First-principles data

Calculations on a pair of neutral Ne and I atoms in vacuum (lowest-energy state found, with respect to the isolated atoms) with scalar-relativistic PBE0 (remark: not checked against measurements) yield an interatomic potential at 1.1 Å of 57.62 eV, an interatomic potential at 1.2 Å of 37.36 eV, an interatomic potential at 1.3 Å of 24.88 eV, an interatomic potential at 1.4 Å of 17.01 eV, an interatomic potential at 1.5 Å of 11.88 eV and an interatomic potential at 1.6 Å of 8.406 eV.